Calculated properties

Calculations on VTi2HfSi4 (Pmm2) with GGA-PBEsol yield a cell volume per atom of 14.8 Å3/atom.
With mBJ, we obtain for Zn2CdMgS4 (P3m1) (-2% biaxial strain parallel to (0001)) a theoretical energy gap of 3.11 eV.
With GGA-PBE, we obtain for Li5PS4Cl2 (Amm2) a cell volume per atom of 18.9 Å3/atom.
Calculations on HfMoN2F2 (P-4m2) with HSE (remark: doubtful: the step to a band edge, which was taken from another method's bands, may not hold here) yield a theoretical energy gap of 1.64 eV.